Computed values

## (110) β-ThAs₂ surface
r²SCAN results
specific surface energy: 0.8 J m⁻²

## (131) LaIrSi₂ surface (space group No. 63)
r²SCAN results
specific surface energy: 1.3 J m⁻²

## (201) KHF₂ surface (space group No. 205)
r2SCAN+rVV10 results
remark: perhaps lowered by a distortion
specific surface energy: 0.2 J m⁻²

## (111) ScPb surface (space group No. 225)
r2SCAN+rVV10 results
specific surface energy: 0.8 J m⁻²